{"compound": "ScAlO3", "space_group": "R-3", "method": "DFT-r2SCAN", "r2SCAN high-frequency relative permittivity": 3.84}